crystal  space group  system  functional  result
Al₂NiFe  P4/mmm, No. 123  -  MACE-MPA-0 (machine-learned potential)  minimum optical phonon frequency ω_min at the Γ point (imaginary modes negative) 169.4 cm-1
BeSr₂As₂  Cmc2₁, No. 36  at the lattice parameters of Sr₂BeP₂  PBEsol  minimum optical phonon frequency ω_min at the Γ point (imaginary modes negative) 61.72 cm-1
Ti2CoIn  F-43m  -  PBEsol  minimum optical phonon frequency ω_min at the Γ point (imaginary modes negative) 158.0 cm-1
ZnSbInS₄  Imma, No. 74  -  PET-MAD-S 1.6+D3(BJ) (machine-learned potential)  minimum optical phonon frequency ω_min at the Γ point (imaginary modes negative) 27.62 cm-1; directionally averaged lattice thermal conductivity κ_L at room temperature 2.173 W/m·K; mean κ_lat of the monoisotopic crystal at room temperature 2.178 W/m·K
NiCoBaAs₂  I-4m2, No. 119  at the lattice parameters of BaCoNiP₂  SevenNet-0 (machine-learned potential)  minimum optical phonon frequency ω_min at the Γ point (imaginary modes negative) 90.00 cm-1
AgCdAlTe3  Cm  -  PET-OMat-S+D3(BJ) (machine-learned potential)  minimum optical phonon frequency ω_min at the Γ point (imaginary modes negative) 23.08 cm-1
AgGaTe₄  P2/m, No. 10  under an applied pressure of 1 GPa  PET-OMAD-S (machine-learned potential)  minimum optical phonon frequency ω_min at the Γ point (imaginary modes negative) 51.16 cm-1
Al₂AgZr  P4/mmm, No. 123  -  EAM (force field)  minimum optical phonon frequency ω_min at the Γ point (imaginary modes negative) 91.24 cm-1
CuCdBa₂  R3m, No. 160  -  HSE06  minimum optical phonon frequency ω_min at the Γ point (imaginary modes negative) 41.00 cm-1
NiPtIrTa  I-4m2, No. 119  -  PET-OMat-S (machine-learned potential)  minimum optical phonon frequency ω_min at the Γ point (imaginary modes negative) 107.4 cm-1
AlYC  Cmcm, No. 63  -  PBEsol  minimum optical phonon frequency ω_min at the Γ point (imaginary modes negative) 158.6 cm-1; total EPC strength λ 0.166; conduction-electron mean free path at room temperature 20.27 nm
Au₅AgPt₂  I4/mmm, No. 139  -3% [110] uniaxial strain, lateral dimensions fixed  PBEsol  minimum optical phonon frequency ω_min at the Γ point (imaginary modes negative) 63.58 cm-1
PbPdPt2O6  Cmmm  -  MACE-MPA-0 (machine-learned potential)  minimum optical phonon frequency ω_min at the Γ point (imaginary modes negative) 63.78 cm-1
ordered Ga₀.₅Al₀.₅As  R-3m, No. 166  -  GFN1-xTB (tight binding)  minimum optical phonon frequency ω_min at the Γ point (imaginary modes negative) 111.3 cm-1
Cu2HgSnSe2Te2  Fmm2  -1% uniaxial strain along [010]  PBEsol  minimum optical phonon frequency ω_min at the Γ point (imaginary modes negative) 34.07 cm-1
ZnHgIn2F10  P-1  -  r2SCAN  minimum optical phonon frequency ω_min at the Γ point (imaginary modes negative) -45.79 cm-1; orientationally averaged electronic relative permittivity ε_r,∞ 2.466; directionally averaged long-wavelength refractive index 1.570